{"compound": "amorphous HfO2 with 6.7 OH groups/nm²", "system": "Cl atom (bonded to Hf of the surface) of reacted SiMe2Cl2 (split into C2H6ClSi (on O) and Cl (on Hf)), at a coverage of 0.84/nm²", "method": "r²SCAN ΔSCF on r²SCAN+rVV10 geometries", "remark": "its lab check passed, but had no case like this; one small patch, and a learned potential made the glass; other products may be lower", "Cl 2p3/2 binding energy (referenced to the vacuum level of the adsorbate-free surface, calibrated to one measured line) [eV]": 202.81}